Simulation summary

Crystal  Symmetry  Functional  Spectral width of the indefinite-permittivity range [eV]  Mean imaginary dielectric constant ε₂ due to interband transitions at wavelengths of 800 to 2500 nm
tetragonal Ca$_2$PdGa$_7$  P-4m2, No. 115  r2SCAN meta-GGA  0.00  29